Calculations on C18H12N2Se2 (P-1, triclinic) with OFR2 (remark: doubtful: it includes the strain energy of another functional's geometry) yield a formation energy of 0.04 eV/atom.

With HSE06+D3(BJ), we obtain for As2S2Se (R3m, rhombohedral) a formation energy of -0.13 eV/atom.

With PBEsol, we obtain for HfCrNb2C4 (C2/m, monoclinic) (ferromagnetic order) a formation energy of -0.49 eV/atom.

With TPSS, we obtain for TaWCo4Al2 (P4/mmm, tetragonal) (remark: doubtful) a formation energy of -0.35 eV/atom.

Calculations on CrMoP2 (P-6m2, hexagonal) (P-6m2 configuration, 6% heteroatomic pairs) with r2SCAN yield a formation energy of -0.52 eV/atom.

With PET-OMat-S (machine-learned potential), we obtain for Fe3PtPd4 (Pmmm, orthorhombic) a formation energy of -0.09 eV/atom.

Calculations on Mn2Co3Si (P63/mmc) with SOGGA yield a formation energy of -0.19 eV/atom.

Calculations on SrCaNI (P-3m1) with PBEsol yield a formation energy of -1.29 eV/atom.

With PBEsol, we obtain for Pd7Ge (Fm-3m, cubic) a formation energy of -0.22 eV/atom.

Calculations on VCr2B4 (Immm, orthorhombic) with MACE-MPA-0 (machine-learned potential) yield a formation energy of -0.63 eV/atom.

With rMS-RPBEl, we obtain for CdIr2Ga2 (P4/mbm, tetragonal) a formation energy of -0.26 eV/atom.

With r2SCAN, we obtain for Mn3Fe7Pt2Pd2 (P4mm, tetragonal) (remark: not the ground state; doubtful: it includes the strain energy of another functional's geometry) a formation energy of -0.05 eV/atom.

Calculations on Rb2Ga2PbSn (P4mm) with PBEsol yield a formation energy of -0.17 eV/atom.

With PBEsol, we obtain for CoCu8 (I4/mmm) a formation energy of 0.08 eV/atom.

Calculations on CsGeH (P21/m, monoclinic) with PBEsol yield a formation energy of -0.20 eV/atom.

With PBEsol, we obtain for La3PtPd8 (R-3m, rhombohedral) a formation energy of -0.76 eV/atom.